DFT results

DD-PBE0 on HSE06 geometries predicts that Ge on Si's site next to interstitial N in diamond cubic Si (Fd-3m) (charge 0, spin 1/2, about Cs symmetry, nucleus: Si with 1 N at 1.76 Å, 2 Si at 2.33 Å and 1 Ge at 2.49 Å, 3.0 Å from the atom with the most spin) has an atomic spin population (Voronoi partitioning) of 0.016 electrons.